initially bare amorphous InGaZnO4, then modified (added HCl: 6.0 per nm²), recoil ejection of H2O from the surface, kick along the outward normal to the group H2O as a whole, which has 1 O-Ga bond to the surface and whose O lies 1.87 Å below the highest atom, 1.16 nm² cell at 0 K | DFT (r2SCAN) (remark: a learned potential made the glass) | r(O–Ga) of the bond to the substrate prior to the kick 1.92 Å | mean oxygen-hydrogen bond length within the group before the kick 1.02 Å | initial net Bader charge of the group 0.03 e | pre-recoil Bader charge QB of the O that receives the kick -1.34 e | mean Bader charge on the bonded Ga neighbors before the kick 1.90 e